Calculated properties

Formula; Case; Method; Remark; Activation barrier from an intermediate [eV]; ΔE‡ measured from the separated reactants [eV]; Reverse activation energy relative to the adsorbed products [eV]; Overall reaction barrier, taken as the greatest climb from any state to a later one on the energy profile including desorption [eV]
trimethylsilylated amorphous SiO2 (2.1 OSi(CH3)3 nm⁻², 2.1 OH nm⁻²); etch step (*O)3Si(OSi(CH3)3) + HF(g) + NH3(g) → (*O)3SiF + NH3(g) + Si(CH3)3(OH)(g) (HF replacing OSi(CH3)3, with NH3 as the proton's relay), at the Si that starts bonded to O at 1.59, O at 1.61, O at 1.65 and O at 1.65 Å, whose 1.59 Å bond breaks, 1.45 nm² cell; RPBE//r2SCAN+rVV10; "r2SCAN+rVV10 missed its lab check on barriers; one patch of a glass that a learned potential made; one site of one small amorphous model; the saddle covers only part of the step"; 1.42; 0.76; 1.27; 1.42